DFT results

Formula & Space group & Case & Functional & Remark & Result & experimental value \\
\hline
BaAuIn$_3$ & I4mm, no. 107 & - & HSE06 hybrid DFT & - & density of states within about 0.4 eV of the Fermi energy 0.361 states/eV per atom & - \\
WSnS$_2$Te$_2$ & Cm, no. 8 & ultrathin sheet, thickness of 2 layers & HSE12s & - & density of states within about 0.2 eV of the Fermi energy 0.301 states/eV per atom & - \\
CsO$_3$Br & R3m, no. 160 & (11$\bar{2}$0)-oriented surface, film 16.1 angstroms in thickness & PBEsol+D3 & - & calculated minimum direct energy gap 4.462 eV & - \\
TiGeO$_4$ & Pmc2$_1$, no. 26 & Va$_\text{Ti}^{×}$, pure-element reservoirs, 24-atom supercell & DFT (PBEsol) & doubtful & defect formation enthalpy ΔH$_f$ 13.24 eV & - \\
LaInOSe$_2$ & Aem2, no. 39 & Va$_\text{La}^{×}$, 30-atom host supercell & DFT-LDA & doubtful & M$_{tot}$ per cell 0.000 μB; maximum site-projected spin moment 0.000 μB & - \\
MgSc2HfO6 & R3 & neutral Sc interstitial, 40-atom cell & r2SCAN meta-GGA & - & largest displacement magnitude among host-lattice atoms 0.428 Å & - \\
Ag$_8$In & I4/mmm, no. 139 & (001)-oriented surface, film 6.2 angstroms in thickness & r2SCAN meta-GGA & - & surface energy σ 0.95 J m⁻² & - \\
BeCd$_3$Te$_4$ & I$\bar{4}$2m, no. 121 & - & HSE06 hybrid DFT & - & volume 31.5 A^3/atom & - \\
YAgAl & P31m, no. 157 & Pb$_\text{Ag}$ (next to 6 Al and 3 Y), 1 in every 9 substituted & optPBE-vdW & - & density of states within about 0.4 eV of the Fermi energy 0.515 states/eV per atom & - \\
lead ferrotantalate & I4/m, no. 87 & (100)-oriented surface, film 11.2 angstroms in thickness & HSE06 hybrid DFT & not the ground state & conduction band minimum below the vacuum level 3.60 eV & - \\
CaSc$_2$Zr$_3$N$_6$ & P$\bar{1}$, no. 2 & Bi$_\text{Zr}$ (site 2 of 2), 1 in every 9 substituted & DFT (PBEsol) & - & density of states within about 0.4 eV of the Fermi energy 0.189 states/eV per atom & - \\
Fe3SnC & Pm-3m & As substituting for Sn, 1 in 8 & DFT (PBEsol) & - & lattice parameter along the a axis 3.771 Å; avg. dopant–NN distance (12 neighbors) 2.596 Å; volume change per atom -0.900 % & - \\
La$_2$ScRh$_4$Si$_3$ & C222, no. 21 & - & TM & - & density of states within about 0.4 eV of the Fermi energy 0.592 states/eV per atom & - \\
Ru2Ni3CuAl6 & P4mm & neutral Ni-on-Cu antisite, 48-atom cell, from the pure elements & PET-OMat-S (machine-learned potential) & - & defect formation enthalpy ΔH$_f$ -0.80 eV & - \\
BaAgO$_2$ & Cmmm, no. 65 & - & MACE-MPA-0 (machine-learned potential) & - & Hill-averaged shear modulus G$_H$ 42.42 GPa; E$_{VRH}$ 107.1 GPa; elastic stiffness constant C$_{11}$ 169.8 GPa; elastic stiffness constant C$_{12}$ 64.34 GPa; elastic stiffness constant C$_{13}$ 31.37 GPa; elastic stiffness constant C$_{33}$ 109.5 GPa & - \\
MgCu$_2$SiS$_2$Se$_2$ & Fmm2, no. 42 & - & DFT (PBEsol) & - & volume 19.8 A^3/atom & - \\
Nb$_6$CP$_2$ & C2/m, no. 12 & - & r²SCAN-L & - & density of states within about 0.4 eV of the Fermi energy 0.466 states/eV per atom & - \\
Sn$_4$PtS$_5$Se$_5$ & Cm, no. 8 & ultrathin sheet, thickness 1 layer & PET-OMAD-S+D3(BJ) (machine-learned potential) & - & formation energy -0.33 eV atom⁻¹ & - \\
tetragonal perovskite strontium hafnium oxide & - & Cd$_\text{Sr}$, 1 in every 8 substituted & HSE06 hybrid DFT & - & calculated widest gap in the density of states around E$_F$ 5.091 eV & undoped SrHfO3 (cubic perovskite, Pm-3m): band gap = 6.1 eV \\
Mn$_2$CoSn & F$\bar{4}$3m, no. 216 & Ti$_\text{Mn}$ (next to 4 Mn and 4 Sn), 1 in every 16 substituted & r2SCAN meta-GGA & doubtful: the run may have ended in a false, metastable or unconverged electronic or spin state & substitution energy -0.02 eV & - \\
WC-type niobium(III) nitride & - & As$_\text{Nb}$, 1 in every 18 substituted & BEEF-vdW & - & substitution energy 4.81 eV & - \\
Zr2PtGe2 & P4/mbm & (100) surface, 6.5 Å film & r2SCAN meta-GGA & - & surface energy σ 1.60 J m⁻² & - \\
YGe$_2$TaO$_8$ & I$\bar{4}$, no. 82 & - & HSE06 hybrid DFT & - & lattice parameter along the a axis 4.859 Å; lattice parameter c 10.68 Å & - \\
Ga$_2$AlB$_5$N$_8$ & Pm, no. 6 & Li$_\text{i}^{×}$, pure-element reservoirs, 32-atom supercell & r2SCAN meta-GGA & - & defect formation enthalpy ΔH$_f$ 3.22 eV & - \\
TiMoCo$_3$Pt$_3$ & P$\bar{4}$m2, no. 115 & - & r2SCAN meta-GGA & - & density of states within about 0.4 eV of the Fermi energy 0.705 states/eV per atom; degree of spin polarisation around E$_F$ -26.42 %; maximum site-projected spin moment 1.812 μB & - \\
NbOBr2 & C2 & sheet, 2 layers & HSE06+D3 & - & ⟨d$_{NN}$⟩ 2.206 Å; separation of the outermost nuclei along the surface normal 11.13 Å; mean spacing of neighbouring layers 6.959 Å & - \\
Ta5Si3N & P63/mcm & neutral Si vacancy, 36-atom cell & r2SCAN meta-GGA & - & density of states within about 0.4 eV of the Fermi energy 0.396 states/eV per atom & - \\
delafossite copper indium oxide & - & Mo$_\text{Cu}$, 1 in every 7 substituted & DFT (PBEsol) & - & substitution energy 2.58 eV & - \\
MgCdSSe & Pmc21 & - & DFT (PBEsol) & - & volume 25.3 A^3/atom & - \\
Mg6LaIn2 & P4/mmm & Ga substituting for In, 1 in 8 & DFT (PBEsol) & - & substitution energy -0.21 eV & - \\
plumbic oxide & Pnma, no. 62 & Hf$_\text{Pb}$, 1 in every 8 substituted & HSE06 hybrid DFT & doubtful: it includes the strain energy of another functional's geometry & substitution energy -8.57 eV & - \\
BaAg2Al & P63/mmc & - & DFT (PBEsol) & - & density of states within about 0.4 eV of the Fermi energy 0.560 states/eV per atom & - \\